{"compound": "C10H16O4S2", "space_group": "P-1", "method": "r²SCAN+rVV10", "electron effective mass [electron masses]": 3.70}
{"compound": "PaBi₂K₃O₉", "space_group": "P3̄m1", "method": "r²SCAN", "electron effective mass [electron masses]": 0.26}
{"compound": "anti-CdCl2-type Cs₂O", "method": "r²SCAN+rVV10", "electron effective mass [electron masses]": 0.38}
{"compound": "SnMgBa₂Se₅", "space_group": "Cmc2₁", "method": "r²SCAN+rVV10", "electron effective mass [electron masses]": 0.22}